Calculated properties

At the r²SCAN+U level, V4O5(PO4)2 [P1] shows an EFM − E_min (minimum over collinear and non-collinear orders) of 0.0 meV per magnetic atom.
At the r2SCAN level, CoNb3S6 [P6322] shows an EFM − E_min (minimum over collinear and non-collinear orders) of 10 meV per magnetic atom.
At the r²SCAN+U level, Ca2MnTiO5 [Ima2] shows an EFM − E_min (minimum over collinear and non-collinear orders) of 28 meV per magnetic atom.